When an N atom (bonded to 2 C and Sn; N-C 1.43 to 1.44 Å, N-Sn 2.13 Å) of intact adsorbed Sn(NMe2)4 on bare cubic TaN(100), distorted (coverage 0.65 per nm²) is calculated with r2SCAN+rVV10 (remark: the thin slab distorts; the surface is metastable, as it has a lower form; at best metastable, as a reacted form is lower), the height above the adsorbate-free surface's top heavy atom is 3.0 Å.
When Al on the As site in AlAs (overall spin moment 3 μB when the defect charge is +1, 2 μB when it is 0) is calculated with HSE, the mass-weighted displacement ΔQ between the charge states (+1/0) is 2.13 amu^½ Å and the largest displacement of an atom between the charge states (+1/0) is 0.15 Å.
When O vacancy with 2 added H atoms near the amorphous Al₂O₃/amorphous SiO₂ interface (2.6 Å deep in a-Al₂O₃, measured from interface 1) is calculated with HISS (remark: one site in one model; a metastable level in HSE06; the passivant doesn't stay bonded at the defect; includes a wider rearrangement of the stack; the same calculation in HSE06 missed its lab check), the transition level above valence band of amorphous Al2O3 (+3/+2) is 0.73 eV and the transition level above valence band of amorphous Al2O3 (+2/+1) is 5.24 eV.
We ran r²SCAN on a Ga atom (bonded to 4 O; to 5 O without the defect; 3.92 Å from the defect) at an O vacancy holding one H (charge -1; as H on metal; the missing O was bonded to 3 Ga; nearest metals Ga at 1.8 Å, Ga at 1.8 Å, Ga at 2.6 Å, Ga at 3.4 Å and Ga at 3.5 Å) in a-InGaO (In:Ga = 1:5) (remark: such values missed their lab check; a learned potential made the glass; metals trap two of the electrons, and in HSE06 such forms are almost never as stable as charge +1; includes a lasting rearrangement of the glass) and found that its quadrupole coupling C_Q of ⁷¹Ga is -25.0 MHz and its field-gradient asymmetry η is 0.44.